{"formula": "SiH2Cl adsorbed on Si-terminated Mo3Si(110) precovered with 8.9 Si per nm²", "case": "1.35 nm² cell", "xc": "r2SCAN+rVV10//rev-vdW-DF2", "remark": "the same calculation in rev-vdW-DF2 missed its lab check on clean surfaces", "formation energy (against SiH4(g), HCl(g) and H2(g)) [eV]": -1.71, "change in adsorption energy from the clean surface (positive if weaker) [eV]": 0.31}
{"formula": "SiH3 adsorbed on Mo(321) precovered with 3.6 N(CH3)2 per nm²", "case": "1.11 nm² cell", "xc": "rev-vdW-DF2", "remark": "this method missed its lab check on clean surfaces; an adsorbed state may be short-lived", "formation energy (against SiH4(g) and H2(g)) [eV]": -1.64, "change in adsorption energy from the clean surface (positive if weaker) [eV]": 0.80}
{"formula": "O vacancy near the a-Al₂O₃/ZnO(112̄0) interface", "case": "4.2 Å into the amorphous Al2O3 from interface 2, at a site bonded to 3 Al, Fermi level at the VBM of ZnO, against O2 molecules", "xc": "HISS", "remark": "one site in one model; not converged with the cell's size; a lower structure may be missing; not checked against measurements", "formation energy (charge +2) [eV]": -2.22}
{"formula": "cyclo[CCHCHCHCH] adsorbed on the mixed Al/Cu termination of θ-CuAl₂(101)", "xc": "optB88-vdW//rev-vdW-DF2", "remark": "the same calculation in rev-vdW-DF2 missed its lab check", "formation energy (against CH4(g) and H2(g)) [eV]": 5.65}
{"formula": "further H atom added to Ir(211) with an existing H coverage of 9.1 atoms nm⁻²", "case": "1.09 nm² cell", "xc": "optB88-vdW//rev-vdW-DF2", "remark": "the same calculation in rev-vdW-DF2 missed its lab check on clean surfaces", "formation energy (against H2(g)) [eV]": -0.37, "change in adsorption energy from the clean surface (positive if weaker) [eV]": 0.34}
{"formula": "N vacancy in the near-interface region of Si₃N₄ on polar-face Al₀.₂₅Ga₀.₇₅N", "case": "3.9 Å into the Al0.25Ga0.75N from interface 1, the metal face, (0001), of Al0.25Ga0.75N against Si3N4, at a site bonded to 4 Ga, Fermi level at the VBM of Al0.25Ga0.75N, against N2 molecules", "xc": "HISS", "remark": "one site in one model; not checked against measurements", "formation energy (charge +3) [eV]": -1.35, "formation energy (charge +2) [eV]": -0.25, "formation energy (charge +1) [eV]": 0.77, "formation energy (charge 0) [eV]": 4.33, "formation energy (charge -1) [eV]": 8.16}
{"formula": "HfHCpN adsorbed on Hf/N-terminated HfN(100)", "xc": "r2SCAN+rVV10//rev-vdW-DF2", "remark": "the same calculation in rev-vdW-DF2 missed its lab check", "formation energy (against Hf(s), CH4(g), NH3(g) and H2(g)) [eV]": 2.86}
{"formula": "N on O's site in amorphous Ga-Zn oxide (Ga:Zn = 1:2)", "case": "at an O site originally bonded to Ga at 1.89 Å, Ga at 1.95 Å, Zn at 2.09 Å, Zn at 2.15 Å, Fermi level at the conduction band minimum, against ½N2 and ½O2", "xc": "HSE06 (relaxed in HSE06)", "remark": "a learned potential made the glass; not checked against measurements, and a related check on crystals missed; one site in one model; may include the glass's own relaxation", "formation energy (charge +1) [eV]": 4.93, "formation energy (charge 0) [eV]": 4.29, "formation energy (charge -1) [eV]": 3.07}
{"formula": "H interstitial near the interface of pseudomorphic Al₀.₅Ga₀.₅N with GaN(0001)", "case": "6.3 Å into the Al0.5Ga0.5N from interface 1, the Ga face, (0001), of GaN against Al0.5Ga0.5N, bonded to 1 Ga + 1 N at charge +1, bonded to 1 Al + 2 Ga at charge -1, Fermi level at the VBM of GaN, against H2 molecules", "xc": "r²SCAN", "remark": "one site in one model; the H stays a proton, with its electrons on the stack's own atoms; not checked against measurements", "formation energy (charge 0) [eV]": 2.91}
{"formula": "SiH₃SiHSiH₃ adsorbed on the Si-terminated (101̄2) face of NbSi₂ after preadsorption of 3.9 N(CH₃)₂ species per nm²", "case": "1.53 nm² cell", "xc": "optB88-vdW//rev-vdW-DF2", "remark": "the same calculation in rev-vdW-DF2 missed its lab check on clean surfaces; the surface itself rearranges; the layer rearranges into a higher form than its reference, and a lower one may exist; an adsorbed state may be short-lived", "formation energy (against SiH4(g) and H2(g)) [eV]": -0.75, "change in adsorption energy from the clean surface (positive if weaker) [eV]": 0.50}
{"formula": "a-InGaZnO₄ with interstitial O", "case": "at a site where it rests at charge 0 as a peroxide ion, with O bonded to Ga at 1.95 Å, Ga at 2.16 Å, and O bonded to Zn at 1.99 Å, Ga at 2.03 Å, Fermi level at the conduction band minimum, against ½O2", "xc": "HSE06 (relaxed in HSE06)", "remark": "a learned potential made the glass; not checked against measurements, and a related check on crystals missed; one site in one model; includes a lasting rearrangement of the glass", "formation energy (charge -2) [eV]": -0.83}
{"formula": "atomic H adsorbed on Ru(10-15) precovered with 3.0 tmm per nm²", "case": "1.35 nm² cell, tmm: trimethylenemethane", "xc": "r2SCAN+rVV10//rev-vdW-DF2", "remark": "the same calculation in rev-vdW-DF2 missed its lab check on clean surfaces; the search may have missed a lower arrangement of the layer", "formation energy (against H2(g)) [eV]": -0.54, "change in adsorption energy from the clean surface (positive if weaker) [eV]": 0.22}
{"formula": "Si on Hf's site near the interface of HfO2 on Si(001)", "case": "6.2 Å into the amorphous HfO2 from interface 1, the upper (001) face of Si against HfO2, at a site bonded to 6 O, Fermi level at the VBM of Si, against Si and hcp Hf", "xc": "r²SCAN", "remark": "one site in one model; not converged with the cell's size; not checked against measurements", "formation energy (charge 0) [eV]": 1.89}
{"formula": "CHCCHCHO adsorbed on Pt(111)", "xc": "rev-vdW-DF2", "remark": "this method missed its lab check", "formation energy (against CH4(g), H2O(g) and H2(g)) [eV]": 4.89}
{"formula": "SiH2Cl adsorbed on Si-terminated tetragonal WSi2(112) precovered with 14.5 F per nm²", "case": "1.24 nm² cell", "xc": "RPBE//rev-vdW-DF2", "remark": "the same calculation in rev-vdW-DF2 missed its lab check on clean surfaces; the surface itself rearranges; the layer rearranges into a lower form than its reference; the layer has a lower arrangement that the search missed; may include a further rebuilding of the surface", "formation energy (against SiH4(g), HCl(g) and H2(g)) [eV]": 0.35, "change in adsorption energy from the clean surface (positive if weaker) [eV]": 1.55}
{"formula": "atomic N on PF₃-precovered Rh(111) (3.0 PF₃/nm²)", "case": "1.01 nm² cell", "xc": "rev-vdW-DF2", "remark": "this method missed its lab check on clean surfaces", "formation energy (against NH3(g) and H2(g)) [eV]": 0.41, "change in adsorption energy from the clean surface (positive if weaker) [eV]": 0.06}
{"formula": "Ni(NO) on the Ni/Si-terminated NiSi(010) surface (b < a < c setting)", "xc": "r2SCAN+rVV10//rev-vdW-DF2", "remark": "the same calculation in rev-vdW-DF2 missed its lab check", "formation energy (against Ni(s), NH3(g), H2O(g) and H2(g)) [eV]": 1.80}
{"formula": "Al(acac)(CH₃)/Ni₂Al₃(101̄1) (Al-terminated)", "case": "acac: acetylacetonate", "xc": "r2SCAN+rVV10//rev-vdW-DF2", "remark": "the same calculation in rev-vdW-DF2 missed its lab check", "formation energy (against Al(s), CH4(g), H2O(g) and H2(g)) [eV]": 2.36}
{"formula": "missing C atom near the SiO₂/4H-SiC(112̄0) interface", "case": "0.7 Å into the 4H-SiC from interface 1, at a site bonded to 4 Si, Fermi level at the VBM of 4H-SiC, against graphite", "xc": "HISS", "remark": "one site in one model; includes a wider rearrangement of the stack; not checked against measurements", "formation energy (charge +1) [eV]": 0.89, "formation energy (charge -1) [eV]": 6.10, "formation energy (charge -2) [eV]": 9.55}
{"formula": "interstitial C near the interface of Al2O3 on 4H-SiC(0001)", "case": "0.5 Å into the amorphous Al2O3 from interface 2, the C face, (000-1), of 4H-SiC against Al2O3, bonded to 1 C + 3 Si at charge +2, bonded to 2 Al + 1 C + 1 Si at charge -4, Fermi level at the VBM of 4H-SiC, against graphite", "xc": "HISS", "remark": "one site in one model; includes a wider rearrangement of the stack; not checked against measurements", "formation energy (charge 0) [eV]": 1.90}
{"formula": "Ru(PF3)3 adsorbed on Al/Ru-terminated RuAl(110)", "xc": "RPBE//rev-vdW-DF2", "remark": "the same calculation in rev-vdW-DF2 missed its lab check", "formation energy (against Ru(s), HF(g), PH3(g) and H2(g)) [eV]": -4.70}
{"formula": "atomic H adsorbed on Al/Ni-terminated NiAl(110) precovered with 7.5 I per nm²", "case": "0.94 nm² cell", "xc": "r2SCAN+rVV10//rev-vdW-DF2", "remark": "the same calculation in rev-vdW-DF2 missed its lab check on clean surfaces", "formation energy (against H2(g)) [eV]": -0.10, "change in adsorption energy from the clean surface (positive if weaker) [eV]": 0.35}
{"formula": "interstitial H near the a-Al₂O₃/a-SiO₂ interface", "case": "4.3 Å into the amorphous SiO2 from interface 2, bonded to 1 O at charge +1, bonded to 1 Si at charge -1, Fermi level at the VBM of amorphous Al2O3, against H2 molecules", "xc": "HSE06", "remark": "one site in one model; its depth differs with its charge; not checked against measurements", "formation energy (charge +1) [eV]": -2.66}
{"formula": "O_i near the SiO₂/Al₀.₂₅Ga₀.₇₅N interface, both polar faces of Al₀.₂₅Ga₀.₇₅N", "case": "5.1 Å into the Al0.25Ga0.75N from interface 2, the N face, (000-1), of Al0.25Ga0.75N against SiO2, bonded to 2 Al + 2 Ga at charge +2, bonded to 3 Al at charge -2, Fermi level at the VBM of Al0.25Ga0.75N, against O2 molecules", "xc": "HISS", "remark": "one site in one model; not converged with the cell's size; not checked against measurements", "formation energy (charge -2) [eV]": 6.91}